## MoNiCu in P-6m2, (11-20) surface, 8.2 Å film
EAM (force field) results
surface energy: 1.63 J/m2

## W3MoC4 in P-6m2, (11-20) surface, 7.2 Å film
rev-vdW-DF2 results
remark: doubtful: it includes the strain energy of another functional's geometry
surface energy: 4.13 J/m2

## HfZrO in P3m1, (11-20) facet, 4.8-Å-thick slab
SevenNet-0 (machine-learned potential) results
surface energy: 1.64 J/m2

## NaLiTe in Pnma, (010) facet, 9.1-Å-thick slab
PBEsol results
surface energy: 0.43 J/m2

## RuCo5Al6 in Cmmm, (010) facet, 12.1-Å-thick slab
SevenNet-0 (machine-learned potential) results
surface energy: 2.15 J/m2

## B4PAsSb2 in R3m, (11-20) facet, 5.2-Å-thick slab
PET-MAD-S 1.6 (machine-learned potential) results
surface energy: 1.28 J/m2

## Y2ZrZn3 in P-3m1, (10-10) facet, 8.4-Å-thick slab
HISS results
remark: doubtful: it includes the strain energy of another functional's geometry
surface energy: 1.39 J/m2

## Rh4Cu in I4/m, (110) facet, 12.6-Å-thick slab
MACE-MPA-0 (machine-learned potential) results
surface energy: 2.58 J/m2

## HfZr4CN4 in Imm2, (010) facet, 9.1-Å-thick slab
PBEsol results
surface energy: 1.66 J/m2

## D019 MoIr3, (10-10) facet, 4.7-Å-thick slab
LDA results
remark: doubtful: it includes the strain energy of another functional's geometry
surface energy: 3.73 J/m2

## AgZnAsO4 in I-4, (100) facet, 5.0-Å-thick slab
MACE-MPA-0+D3(BJ) (machine-learned potential) results
surface energy: 0.60 J/m2

## PdPt2Sb2 in R-3m, (10-11) facet, 10.3-Å-thick slab
r²SCAN+SOC results
remark: doubtful: it includes the strain energy of another functional's geometry
surface energy: 1.02 J/m2

## CsBr3 in Pnma, (010) facet, 9.8-Å-thick slab
HSE06 results
surface energy: 0.05 J/m2

## ordered Hf0.2Ti0.8C in C2/m, (100) facet, 8.9-Å-thick slab
PBEsol results
surface energy: 4.19 J/m2

## Nb2Ru in P-3m1, (11-20) facet, 6.7-Å-thick slab
PBEsol results
surface energy: 2.65 J/m2

## rock-salt InSe in Fm-3m, (001) facet, 11.6-Å-thick slab
HSE12s results
remark: doubtful: it includes the strain energy of another functional's geometry
surface energy: 0.20 J/m2

## CaMgIn in Pnma, (001) facet, 17.5-Å-thick slab
r²SCAN+SOC results
remark: doubtful: it includes the strain energy of another functional's geometry
surface energy: 0.84 J/m2

## Hf2TiCrN4 in I-4m2, (100) facet, 10.9-Å-thick slab
WC results
remark: doubtful: it includes the strain energy of another functional's geometry
surface energy: 1.56 J/m2

## YCuBi2 in P4/nmm, (100) facet, 9.0-Å-thick slab
LDA results
remark: doubtful: it includes the strain energy of another functional's geometry
surface energy: 0.85 J/m2

## Ga2Al3O8 in C2/m, (110) facet, 14.5-Å-thick slab
MACE-MPA-0 (machine-learned potential) results
surface energy: 1.35 J/m2

## MgZn2S3 in I-4m2, (100) facet, 5.8-Å-thick slab
AM05 results
remark: doubtful: it includes the strain energy of another functional's geometry
surface energy: 0.58 J/m2

## VCo4Al5 in P4/mmm, (110) surface, 4.0 Å film
PBEsol results
surface energy: 2.37 J/m2

## ordered Hf2Ge0.5Si0.5 in P4/mcc, (101) facet, 6.1-Å-thick slab
r2SCAN results
surface energy: 2.23 J/m2

## K2SCl6 in C2/m, (001) facet, 11.1-Å-thick slab
HSE06 results
surface energy: 0.06 J/m2

## Mo4Cr3 in I4/mmm, (100) facet, 7.5-Å-thick slab
HISS results
remark: doubtful: it includes the strain energy of another functional's geometry
surface energy: 3.75 J/m2

## ScRhAs in P-62m, (10-10) facet, 22.7-Å-thick slab
r2SCAN results
surface energy: 1.65 J/m2

## Ti3Sn2N5 in C2/m, (100) facet, 10.0-Å-thick slab
PBEsol results
surface energy: -0.40 J/m2

## Ba2Sr7 in P-3m1, (0001) facet, 12.3-Å-thick slab
r²SCAN+D3(BJ)+SOC results
remark: doubtful: it includes the strain energy of another functional's geometry
surface energy: 0.49 J/m2

## MnGa2O4 in C2/m, (010) surface, 7.5 Å film
HSE06 results
remark: not the ground state
surface energy: 1.22 J/m2

## TaZn8 in I4/mmm, (110) facet, 11.6-Å-thick slab
PBEsol results
surface energy: 1.11 J/m2

## Sr2NiGe in R3m, (11-20) surface, 6.3 Å film
HSEsol results
remark: doubtful: it includes the strain energy of another functional's geometry
surface energy: 0.73 J/m2

## KH2N in P2_12_12, (010) facet, 10.5-Å-thick slab
PET-OMAD-S (machine-learned potential) results
surface energy: 0.09 J/m2